Calculations on an O atom (bonded to 1 Ga and 3 Zn; 3.06 Å from the defect) at interstitial H (charge +1; as a hydroxyl; nearest metals In at 2.5 Å, Zn at 2.6 Å, Zn at 2.8 Å, Ga at 2.9 Å and Zn at 3.2 Å) in InGaZnO₄ (amorphous, low density, 5.53 g/cm³) with LAK on r²SCAN geometries (remark: such values missed their lab check; a learned potential made the glass) yield a quadrupole coupling C_Q of ¹⁷O of -2.72 MHz.